Simulation summary

Compound; Symmetry; Case; Theory; Result
cubic SnNiSe; P2_13; -3% biaxial (111) strain at constant perpendicular cell length; PBE; "mean nearest-neighbour (NN) spacing 2.438 angstrom; shortest Ni nearest-neighbour distance 2.372 angstrom; longest center-to-vertex distance in the Ni coordination polyhedron 2.576 angstrom"
orthorhombic CdSbSnI; Pmmn; fixed CdSbSnBr cell; PBEsol; "mean nearest-neighbour (NN) spacing 3.011 angstrom; mean distance d_avg of the 4 nearest atoms from the I site 3.212 angstrom"
monoclinic InScO3; C2/m; fixed ScGaO3 cell; PBE; "mean nearest-neighbour (NN) spacing 2.013 angstrom; mean distance d_avg of the 4 nearest atoms from the In site 2.019 angstrom"
ZrSnS4; -; ultrathin sheet; PBEsol; "mean nearest-neighbour (NN) spacing 2.547 angstrom; separation of the outermost nuclei along the surface normal 2.932 angstrom; a-axis length 3.628 angstrom; b-axis lattice constant 6.379 angstrom; mean distance d_avg of the 6 nearest atoms from the Zr site 2.566 angstrom"
orthorhombic ordered GaP0.75Sb0.25; Amm2; fixed In4P3Sb cell; r2SCAN; "mean nearest-neighbour (NN) spacing 2.566 angstrom; mean distance d_avg of the 4 nearest atoms from the Ga site 2.631 angstrom"
SnPbO2; -; ultrathin sheet, ε_yy = +2%, other strain components zero, y in-plane and ⊥ shortest lattice vector; PBE; "mean nearest-neighbour (NN) spacing 2.233 angstrom; separation of the outermost nuclei along the surface normal 2.430 angstrom; shortest Sn nearest-neighbour distance 2.190 angstrom; longest center-to-vertex distance in the Sn coordination polyhedron 2.302 angstrom"
CuBr; P63mc; on the lattice of CuCl; r2SCAN; "mean nearest-neighbour (NN) spacing 2.303 angstrom; mean distance d_avg of the 4 nearest atoms from the Br site 2.320 angstrom"
monoclinic VTaO5; Pm; fixed TaNbO5 cell; LDA; "mean nearest-neighbour (NN) spacing 1.858 angstrom; mean distance d_avg of the 6 nearest atoms from the V site 1.964 angstrom"
orthorhombic NbScN2O; Cmmm; uniaxially strained by +2% along [010], zero transverse strain; PBE; "mean nearest-neighbour (NN) spacing 1.973 angstrom; shortest Sc nearest-neighbour distance 1.888 angstrom; longest center-to-vertex distance in the Sc coordination polyhedron 1.888 angstrom"
GeBiSbTe4; -; sheet, +3% biaxial strain in its plane; PBEsol; "mean nearest-neighbour (NN) spacing 3.000 angstrom; separation of the outermost nuclei along the surface normal 10.73 angstrom; shortest Ge nearest-neighbour distance 2.849 angstrom; longest center-to-vertex distance in the Ge coordination polyhedron 2.849 angstrom"
Sc4AlN5; I4/mmm; +2% uniaxial strain along [100], other dimensions held; PBE; "mean nearest-neighbour (NN) spacing 2.157 angstrom; shortest Al nearest-neighbour distance 2.073 angstrom; longest center-to-vertex distance in the Al coordination polyhedron 2.253 angstrom"
rhombohedral PdPtSi4; R-3m; shear strain of +3% between the [1-100] and [0001] directions; PBE; "mean nearest-neighbour (NN) spacing 2.519 angstrom; shortest Pt nearest-neighbour distance 2.520 angstrom; longest center-to-vertex distance in the Pt coordination polyhedron 2.626 angstrom"